Calculated properties

- bare Al(111), ordered monolayer of the carboxylic acid C3H6O2 (R-COOH → RCOO* + ½ H2, R = ethyl), 4.15 molecules per nm², 2 per cell: optB88-vdW on rev-vdW-DF2 geometries (remark: not checked against measurements; a thicker slab binds a little more weakly) energy change per molecule on reaction of the gas with the uncoated surface (negative if energy is released) -2.12 eV
- the aqueous cleavage of the Ti-O bond of Ti(OH)F2-OTi(OH)3 (a cluster model of TiO2) by H2O2 (keeping its O-O bond), 3 further explicit waters, etchant at 1 mol/L, a path on which the metal first binds the new group: ωB97M-V/C-PCM//B3LYP-D4 (remark: this method missed its lab check; includes the metal's uptake of water; the metal may hold too few waters; forms with a further bridge, which can be much lower, were left out) reactant-complex free energy at 25 °C, referenced to the free reactants -37.9 kJ/mol, free energy of the Ti–O bond-forming transition state TS1 relative to the isolated reactants at 25 °C -13.7 kJ/mol, free energy of intermediate 1 (bond not yet cleaved, new ligand other than water bound to the metal) at 25 °C with respect to the separated reactants -35.6 kJ/mol, relative free energy of the second transition structure (H transfer) at 25 °C, with the sum of the isolated reactants set to zero -30.2 kJ/mol, Gibbs free energy change at 25 °C from the separated reactants to the second intermediate, with the bond intact and a new non-water ligand on the metal center -52.8 kJ/mol, Gibbs energy ΔG of transition state 3 (involving 2 hydrogen transfers) at 25 °C referenced to the reactants at infinite separation -41.0 kJ/mol
- amorphous In2O3 (a-In2O3), O atom (neighbours In at 2.09 Å (which has 5 O), In at 2.18 Å (6 O), In at 2.22 Å (6 O), In at 2.27 Å (6 O)), quenched structure 7, no defects: r2SCAN ΔSCF (remark: not checked against measurements; a learned potential made the glass) O 1s BE shift vs. mean O BE of the defect-free film -0.04 eV
- (101) face of alpha-cristobalite SiO2 carrying 4.9 hydroxyls per square nanometre as single silanols, C atom (in C7H17HfN2O2; bonded to 3 H and C; one of 2 alike) of the adsorbed product of the step O-Hf(NEtMe)3* + HCOOH → O-Hf(NEtMe)2(O2CH)* + HNEtMe (earlier: Hf(NEtMe)4 binds at O-H and loses NEtMe as HNEtMe), coverage = 0.61/nm2: PBEsol ΔSCF on r2SCAN+rVV10 geometries (remark: its lab check passed, but had no case like this; the product may have lower forms) EB(C 1s) (adsorbate-free surface E_vac = 0, calibrated to one experimental line) 289.83 eV
- In-Ga-Zn oxide (amorphous, 1:4:1 metal atomic ratio), O atom (bonded to 3 Ga; 2.11 Å from the defect) at an O vacancy holding two H (charge +2; as one H on metal and a hydroxyl; the missing O was bonded to 2 Ga and 1 Zn; nearest metals Ga at 1.8 Å, Ga at 1.9 Å, Zn at 2.6 Å, Ga at 2.9 Å and Ga at 3.7 Å): r²SCAN (remark: not checked against measurements; a learned potential made the glass; without the cell's charged background, about 0.2 eV higher per unit of positive charge; with the core hole its sign may differ) initial-state O 1s core-level binding energy shift relative to the O average in the defect-free film 0.04 eV, initial-state O 1s core-level shift (CLS) from the same atom's binding energy in the pristine structure 0.28 eV
- O-vacancy defect near the Hf0.5Zr0.5O2(100) (orthorhombic)/Al2O3 (amorphous) interface, 5.1 Å into the amorphous Al2O3 from interface 1, at a site bonded to 3 Al, Fermi level at the VBM of orthorhombic Hf0.5Zr0.5O2, against O2 molecules: HISS (remark: one site in one model; a nearby site is lower; a lower state of another sort isn't counted; a lower structure may be missing; not checked against measurements) E_form(q = +2) -3.32 eV
- In-Ga-Zn oxide (amorphous, 2:1:3 metal atomic ratio), O atom (bonded to 1 In and 3 Zn; 2.81 Å from the defect) at interstitial H (charge -1; as H on metal; nearest metals Zn at 1.6 Å, Zn at 1.7 Å, Ga at 2.5 Å, Zn at 2.5 Å and Ga at 3.0 Å): LAK on r2SCAN geometries (remark: such values missed their lab check; a learned potential made the glass; usually not the lowest form at this charge) ¹⁷O quadrupolar coupling constant C_Q -3.07 MHz
- surface reaction Rh(CH2CHCH2)(CO)2(ads) → Rh(CH2CHCH2)(CO)(ads) + CO(ads) on NH-covered Rh(211) (7.5 NH per nm²), periodic surface cell of 1.07 square nanometres: RPBE//rev-vdW-DF2 (remark: the layer rearranges into a higher form than its reference, and a lower one may exist; an earlier saddle may be higher) activation energy from the adsorbed reactant 0.05 eV, Ea,app (from the gas-phase reactant) 0.05 eV, transition-state destabilization relative to the clean surface, both energies referenced to the gas (positive = less stable) 2.30 eV
- polar Pca2₁ phase of HfO2 with 6.25 cat.% Y and 3.12 cat.% W, zero external stress, one special quasi-random Hf29Y2WO64 cell, domain-wall-free switching with interchange of the spacer and polar layers: r2SCAN+rVV10 (remark: not checked against measurements; another path to the same state is lower) energy barrier to polarisation reversal, ΔEb 82.1 meV per formula unit
- rhombohedral YOF (space group No. 166), Br_O: DD-RSH-CAM (remark: the carriers may be the host's own; the host's gap may be too wide; this method missed its lab check) transition level ε(0/+) measured from the VBM 6.82 eV, transition level ε(0/+) measured down from the CBM 1.70 eV
- (111)-oriented Si surface capped with Cl atoms, reaction GeH2(g) + Cl* → GeH2Cl* (insertion in a surface bond) at a surface Si atom, computational cell spanning 1.15 nm^2: r2SCAN+rVV10 zero-point vibrational energy (ZPVE) correction to the adsorption energy prior to reaction 0.06 eV, zero-point correction to the reaction energy from the separated reactants to the product 0.15 eV
- reactant complex of the gas-phase oxidative addition IrCp + HCl → IrHCpCl, S = 1: PW6B95-D3(BJ)//ωB97X-D3(BJ) (remark: not checked against measurements; strong spin-orbit coupling is left out) relative enthalpy at 298 K (vs. separated reactants) -85.4 kJ/mol
- reaction Ru(CH2CHCHCH2)(PhEt)* + O* → Ru(CH2CHCHCH2)* + cyclo[C(CH2CH3)(O)CHCHCHCHCH]* on Ru(0001), PhEt: ethylbenzene: rev-vdW-DF2 (remark: this method missed its lab check; a bond is so stretched that an adsorbate may be little more than its pieces; the saddle is only one stage's, and another may be higher; a lower path, on which other bonds change too, may exist; the barrier may be far too high, as the path may not begin at the reactant's lowest pose; the path may not begin at the reactant's pose; DFT didn't follow the whole path) activation barrier from reactants adsorbed at infinite separation 2.00 eV
- Hf(N(CH3)2)3Cp adsorbed on Hf/N-terminated HfN(100): rev-vdW-DF2 (remark: this method missed its lab check; some starts fell apart, so it may be short-lived) formation energy E_f with respect to Hf(N(CH3)2)3Cp(g) -2.34 eV, energy of formation from Hf(s), CH4(g), NH3(g) and H2(g) 6.75 eV
- In-Ga-Zn oxide (amorphous, 5:1:6 metal atomic ratio), In atom (with a share of the trapped electrons; neighbours O at 2.10, 2.11, 2.23 and 2.25 Å; nearest metal In at 2.88 Å; 2.35 Å from the defect) at an O vacancy with one H 2.5 Å away (charge -1; as H on metal; the missing O was bonded to 3 In; the metals nearest to the vacant site are In at 1.9 Å, In at 2.2 Å, In at 2.4 Å, In at 2.5 Å and Ga at 3.6 Å): r²SCAN (remark: a learned potential made the glass; it may ionize in a larger cell; metals trap two of the electrons, and in HSE06 such forms are almost never as stable as charge +1; includes a lasting rearrangement of the glass) defect-induced increase in the s-electron population of the atom's sphere 0.07
- Ta4N5 (space group No. 87), K_i: r²SCAN q_Bader(K) 0.58 e, μ(K) 0 Bohr magnetons, relaxation volume ΔV_rel 12.7 Å^3, nearest K–N separation 2.34 angstrom
- MgO (space group Fm-3m), Al on Mg's site next to Sc on Mg's site, charge +1, spin 1/2, about C2v symmetry, nucleus: O with 6 Mg at 2.08 to 2.13 Å, 3.62 Å from the atom with the most spin, mean of 4 alike: HSE06 ¹⁷O A-tensor eigenvalue of smallest magnitude -6.79 MHz, intermediate-magnitude principal value of the ¹⁷O hyperfine tensor -6.86 MHz, ¹⁷O principal hyperfine coupling constant (largest in magnitude) -8.04 MHz, core spin-polarisation contribution to A_iso(¹⁷O) 0.01 MHz
- monoclinic ZrO2 (space group P21/c), Ga on Zr's site next to Ta on Zr's site, in its lowest form at each charge: HSE06 (remark: its two charges lie on unlike sites or axes; not checked against measurements) transition level ε(-/0) measured from the VBM 4.85 eV, ∂(ε(0/-1) − E_VBM)/∂P 11 meV/GPa, pressure derivative of the (0/-1) level depth below the conduction-band minimum -14 meV/GPa
- anatase (TiO2), nearest-neighbor F_O–N_O pair, charge +1, spin 1/2, about Cs symmetry, nucleus: F with 3 Ti at 2.05 to 2.26 Å, part of the defect, 2.54 Å from the atom with the most spin: r2SCAN on HSE06 geometries (remark: this charge is never the stable one; in a test radical the isotropic part was over 25% off the all-electron value) a_iso(¹⁹F) -10.1 MHz, anisotropic ¹⁹F hyperfine constant b (A∥ = a + 2b) -4.55 MHz
- aqueous conversion of [Hf(C4H6NO4)(OH)3(H2O)2] (octahedral, singlet, ligand bound by 1 carboxyl O, protonated at amine N) to [Hf(C4H6NO4)(OH)3(H2O)3] (capped octahedral, singlet, ligand bound by 1 carboxyl O, protonated at amine N), balanced by liquid water; ligand, in any protonation state: L-aspartate: ωB97M-V/SMD//B3LYP-D4 with 12 explicit outer waters and a learned potential's vibrations (remark: not checked against measurements; unsure by about 10 kJ/mol) standard Gibbs free energy change at 25 °C 12.0 kJ/mol
- amorphous In-Zn oxide (In:Zn = 1:1), Zn atom (bonded to 4 O; 2.85 Å from the defect) at an O vacancy with one H 2.3 Å away (charge -1; as H on metal; the missing O was bonded to 1 In and 3 Zn; the metals nearest to the vacant site are In at 1.9 Å, Zn at 2.0 Å, Zn at 2.2 Å, Zn at 2.2 Å and In at 3.0 Å): r²SCAN (remark: such values missed their lab check; a learned potential made the glass; it may ionize in a larger cell; metals trap two of the electrons, and in HSE06 such forms are almost never as stable as charge +1) ⁶⁷Zn quadrupolar coupling constant C_Q 18.1 MHz, quadrupole asymmetry parameter η 0.46
- reconstructed OH-terminated amorphous InGaZnO4 after addition of HCl at 0.9 per nm², recoil ejection of InCl from the surface, T = 0 K, supercell area 1.16 nm², outward normal recoil of the whole InCl species, with its In atom 1.94 Å deeper than the topmost atom and 5 In–O bonds to the surface: RPBE on r2SCAN geometries (remark: not checked against measurements; a learned potential made the glass) E_removal (neutral InCl to infinite separation, unrelaxed) 6.07 eV
- W(110) (clean surface), surface W atom (bonded to 10 W, and to N and Zr of the adsorbate; 0.1 Å above the adsorbate-free surface's top heavy atom) beside intact adsorbed ZrCp(NMe2)3, coverage = 0.88/nm2: r2SCAN on r2SCAN+rVV10 geometries (remark: partly dissociated, with a bond stretched by over 18%) ground-state Bader charge of W 0.05 e, final-state partial charge on W from Bader analysis, including the charge of the core hole -0.55 e
- zinc-blende SiC, Fe_Si, q = +2, S = 2/2, without phonon–carrier scattering, n_def = 1×10²⁰ cm⁻³: r2SCAN + T-matrix and Boltzmann transport (remark: this method missed its lab check on dopants that give free carriers; the defect's scattering is probably a little low; leaves out scattering by the defect's spin or reorientation; may not be converged in the phonon mesh) lattice thermal conductivity κL at 200 K 410 W m⁻¹ K⁻¹, lattice thermal conductivity κL at 400 K 202 W m⁻¹ K⁻¹, lattice thermal conductivity κL at 600 K 139 W m⁻¹ K⁻¹